Computed values

Crystal  System  Theory  Remark  Activation energy relative to the separately adsorbed reactants [eV]
SiH₄* + Br* → SiH₃* + HBr* on Mo(110) predosed to 6.2 Br per nm²  1.12 nm² cell  optB88-vdW//rev-vdW-DF2  the same calculation in rev-vdW-DF2 missed its lab check on clean surfaces' barriers; an adsorbed state may be short-lived; it may split as it lands; the barrier may be too high, as the path starts above the reactants' lowest state; only an estimate, as no saddle converged; further bonds break past the saddle  2.32
conversion of adsorbed CH₃NCCH₂ and adsorbed oxygen into adsorbed CH₃NCCH and adsorbed OH on Ru(101̄1)  -  r2SCAN+rVV10//rev-vdW-DF2  the same calculation in rev-vdW-DF2 missed its lab check  1.59
the reaction CH3CHC(O)CCHCHC* + O* → CH3CC(O)CCHCHC* + OH* on Ir(111)  -  optB88-vdW//rev-vdW-DF2  the same calculation in rev-vdW-DF2 missed its lab check  1.35
surface reaction Rh(CH₂CHCHCH₂)* + O* = Rh* + CH₂CHCHCH₂O* on the (211) facet of Rh  -  r2SCAN+rVV10//rev-vdW-DF2  the same calculation in rev-vdW-DF2 missed its lab check; the saddle is only one stage's, and another may be higher; DFT didn't follow the whole path; the slab's lower magnetic state isn't used  1.99